Calculations on MgCdZn₂Te₄ [Cm, monoclinic] (-0.75% biaxial strain in the (001) plane) with PET-OMAD-S (machine-learned potential) yield a volume of 30.5 A^3/atom.